Computed values

WAlC2 [P3m1, #156] by PBEsol => lowest optical phonon at the zone centre (negative if imaginary) 175.5 cm⁻¹